First-principles data

Crystal  Space group  Case  Theory  Result
ZnBe31O32  P-43m  temperature: 300  Boltzmann equation in PET-MAD, on a structure that the potential relaxed and DFT didn't  MLIP-BTE ⟨κ_lat⟩ at 300 K 81.33 W/(m·K); lattice thermal conductivity (LTC) along the highest-LTC direction, MLFF-based BTE, 300 K 81.33 W/(m·K); phonon thermal conductivity κph in the direction where it is lowest, from the Boltzmann equation with an ML potential at 300 K 81.33 W/(m·K); κph anisotropy ratio (max/min, 300 K, MLFF + BTE) 1.00; Tr(κL)/3 of the isotope-pure crystal at 300 K from the phonon Boltzmann equation with an ML interatomic potential 83.29 W/(m·K); mean relative phonon linewidth at 300 K (BTE, machine-learning potential) 0.24 %
Sc10O6Se9  P-1  (233) surface  r²SCAN+rVV10  E_surf 0.68 J/m²
NaInBi  P4/nmm  -  r²SCAN+rVV10  calculated density 5.90 g/cm3; ΔE vs. competing phases 80 meV/atom; cohesive energy of the solid 2.32 eV per atom; N(EF) 0.32 per eV per atom
SbAsTe2S  R3m  (01-18) surface  r²SCAN+rVV10  E_surf 0.31 J/m²
Cu3GaTiSe4  P-43m  -  HSE06  theoretical band gap 2.24 eV
CaNi2(VO)2(PO4)4  Pmc21  -  r²SCAN+U  calculated density 3.32 g/cm3; ΔE vs. competing phases 46 meV/atom
LaNiC2  Amm2  -  r2SCAN  bulk modulus K 141 GPa
Bi2ZnO6  P42/mnm  -  r2SCAN  shear modulus G 60 GPa; Young's modulus 159 GPa